DFT results

Task: estimate the BEEF-vdW result for a neutral Fe-on-Ni antisite (next to 4 Co, 4 Ni and 4 Pd) in FeCo2PdNi4 (P-4m2) (32-atom cell).
Answer: mean density of states in a window of roughly ±0.4 eV centred on EF 1.032 states/eV per atom, spin polarization around the Fermi energy -65.27 %, net spin magnetic moment per cell 37.66 μ_B and largest local magnetic moment (spin contribution) 2.889 μ_B

Q: What does HSE06 give for CsCl-type RhIn?
A: The mean density of states in a window of roughly ±0.4 eV centred on EF is 0.407 states/eV per atom.

Q: What does r2SCAN give for a neutral missing Ga atom (VGa) (site 3 of 3) in ZrCu6Ga6 (C2/m) (periodic cell with 26 atoms)?
A: The mean density of states in a window of roughly ±0.4 eV centred on EF is 0.293 states/eV per atom.

Task: estimate the PET-OMAD-S (machine-learned potential) result for a neutral Ag antisite on the Cu site (AgCu) (12-fold site) in Ag2Cu (P-3m1) (Cu-rich limit, 36-atom supercell).
Answer: energy of formation -0.2 eV

Q: What does vdW-DF-cx give for ordered PtTe0.125Se0.875 (R3m) (remark: doubtful: it includes the strain energy of another functional's geometry)?
A: The formation energy per atom is -0.1 eV atom⁻¹.

Q: What does HSE06 give for Zn replacing Mg (ZnMg) in MgCuSnS4 (Imma) (substituted fraction x = 1/4)?
A: The mean density of states in a window of roughly ±0.4 eV centred on EF is 0.539 states/eV per atom.

Q: What does HISS give for a (10-11) slab of potassium tantalate (R-3) (13.6-Å-thick slab)?
A: The E_vac − E_CBM is 1.0 eV.

Q: What does PBEsol give for Sc2S3 (Fddd)?
A: The volume is 20 Å3/atom.